First-principles data

## In7GaPAs7 (P1), V(In) (q = 0) (site 3 of 7), 32 atoms per supercell
r²SCAN+rVV10 results
computed energy gap between occupied and unoccupied states: 0.000 eV